{"compound": "Mo", "space_group": "Im-3m", "system": "P at a vacancy trap site", "method": "RPBE on rescaled r²SCAN geometries", "remark": "not checked against measurements", "log10 of the vacancies per host atom needed to trap half of the P (100 °C)": -87.1, "log10 of the vacancies per host atom needed to trap half of the P (400 °C)": -48.6, "log10 of the vacancies per host atom needed to trap half of the P (800 °C)": -30.8}
{"compound": "Al", "space_group": "Fm-3m", "system": "B interstitial at the 60° 1/2⟨110⟩ dislocation, b = 1/2⟨110⟩, line direction ⟨110⟩, slip plane (111), defect spacing of 8.5 Å along the line", "method": "PBEsol", "distance from B to its nearest atom (at the core) [Å]": 2.18, "Löwdin charge of B (at the core) [e]": -0.83, "distance of its best site from the core's centre [Å]": 1.5, "excess Voronoi volume of its best site in the clean core [%]": 2.8}